{"formula": "Mg2RbCsAs2", "sg": "P4mm", "xc": "DFT-HSE06", "calculated direct band gap [eV]": 1.863}
{"formula": "Ga3InTe3S", "sg": "P3m1", "case": "at 1.5 GPa", "xc": "HSE06+D3", "calculated direct band gap [eV]": 1.239}
{"formula": "Be2SSe", "sg": "P-4m2", "xc": "vdW-DF3-opt2", "calculated direct band gap [eV]": 2.705}
{"formula": "CsAcTeSe", "sg": "R3m", "xc": "DFT-r2SCAN", "calculated direct band gap [eV]": 2.661}
{"formula": "rock-salt CaTe", "case": "(001)-plane biaxial strain: -2.4%", "xc": "DFT (LDA)", "calculated direct band gap [eV]": 2.413}
{"formula": "LiScBaSSe2", "sg": "Cmcm", "xc": "evGW0@r2SCAN", "calculated direct band gap [eV]": 3.146}
{"formula": "SnI3", "sg": "C2/m", "xc": "SOGGA11-X", "calculated direct band gap [eV]": 4.126}
{"formula": "CuScMgTe3", "sg": "P21/m", "xc": "DFT-HSE06", "calculated direct band gap [eV]": 1.127}
{"formula": "Ti2MgO5", "sg": "Pmmn", "xc": "DFT-HSE06", "calculated direct band gap [eV]": 4.928, "experimental value": "Ti2MgO5 (pseudobrookite, Cmcm): band gap = 3.4 eV"}
{"formula": "Ga2O3", "sg": "Ia-3", "xc": "DFT-PBEsol", "calculated direct band gap [eV]": 2.579, "experimental value": "Ga2O3 (β, C2/m): smallest direct gap = 4.9 eV (ARPES)"}
{"formula": "CdZn3Se3Te", "sg": "Cm", "case": "+3% uniaxial strain along [001], other dimensions held", "xc": "DFT-HSE06", "calculated direct band gap [eV]": 1.159, "strain energy Es [meV per atom]": 5.743, "tension-positive uniaxial stress [GPa]": 2.312}
{"formula": "Al2InScN4", "sg": "P2/m", "case": "at 2 GPa", "xc": "DFT-HSE06", "calculated direct band gap [eV]": 3.175}
{"formula": "MgRbSbCl6", "sg": "P312", "xc": "DFT-HSE06", "calculated direct band gap [eV]": 4.424}
{"formula": "ZnKAs", "sg": "P4/nmm", "xc": "DFT (LDA)", "calculated direct band gap [eV]": 0.264}
{"formula": "Al6PAs4Sb", "sg": "Pmm2", "case": "on the lattice of Ga6PAs4Sb", "xc": "DFT-HSE06", "calculated direct band gap [eV]": 1.658}
{"formula": "β-PtO2", "sg": "Pnnm", "case": "-4.5% uniaxial strain along [001], other dimensions held", "xc": "GLLB-SC", "calculated direct band gap [eV]": 1.700}
{"formula": "Ba2NaKBr6", "sg": "R3", "case": "(0001)-plane biaxial strain: +1.5%", "xc": "DFT-PBEsol", "calculated direct band gap [eV]": 4.390}
{"formula": "Ba2Ga2TaNbO10", "sg": "P-1", "case": "+1.2% biaxial strain in the (001) plane", "xc": "DD-r2SCANH+SOC", "calculated direct band gap [eV]": 5.742}
{"formula": "NbKF6", "sg": "Fm-3m", "xc": "evGW0@PBEsol", "calculated direct band gap [eV]": 11.74}
{"formula": "HgAu2SiSSe3", "sg": "Cm", "xc": "DFT-PBEsol", "remark": "doubtful: it relaxed to a cell whose proportions differ from the given one's by over 8%", "calculated direct band gap [eV]": 0.461}
{"formula": "ordered BeS0.2Te0.8", "sg": "R3m", "case": "(10-10)-plane biaxial strain: +1%", "xc": "DFT-HSE06", "calculated direct band gap [eV]": 2.627, "strain energy Es [meV per atom]": 1.854, "mean in-plane stress σ∥ (positive = tensile) [GPa]": 1.414}
{"formula": "AlIn2Sb3", "sg": "P3m1", "case": "with the lattice vectors of In2GaSb3", "xc": "DFT (LDA)", "calculated direct band gap [eV]": 0.209}
{"formula": "CsKHgSe2", "sg": "I-4m2", "xc": "DFT-r2SCAN", "calculated direct band gap [eV]": 0.493}
{"formula": "ZnBaBO3F", "sg": "P-6", "case": "(11-20)-plane biaxial strain: +1%", "xc": "RS-DDH", "calculated direct band gap [eV]": 7.540}
{"formula": "Au3FrS2", "sg": "P-3m1", "case": "with the lattice vectors of FrAg3S2", "xc": "DD-RSH-CAM+SOC", "calculated direct band gap [eV]": 3.097}
{"formula": "Ga2AgCuS2Se2", "sg": "P1", "case": "with the lattice vectors of CuAgIn2S2Se2", "xc": "PBEsol0", "calculated direct band gap [eV]": 1.778}
{"formula": "Al3Hg3Sb3SO2", "sg": "Cm", "xc": "r2SCAN-L", "calculated direct band gap [eV]": 0.632}
{"formula": "CaRbH2F", "sg": "P4/mmm", "xc": "DFT-HSE06", "calculated direct band gap [eV]": 4.254}
{"formula": "Nb2Li2Se3S", "sg": "P3m1", "case": "-3% strain applied along the [11-20] axis", "xc": "DFT-r2SCAN", "calculated direct band gap [eV]": 1.323}
{"formula": "SnIn2CaO6", "sg": "R3", "case": "+1.5% (10-10) biaxial strain, out-of-plane dimension fixed", "xc": "DFT-HSE06", "calculated direct band gap [eV]": 3.198}
{"formula": "ordered Rb0.5Li0.5Br", "sg": "Immm", "case": "at 6 GPa", "xc": "DFT-HSE06", "calculated direct band gap [eV]": 5.666}
{"formula": "B7N4P3", "sg": "I-4m2", "case": "at 4.5 GPa", "xc": "DFT-HSE06", "calculated direct band gap [eV]": 1.623}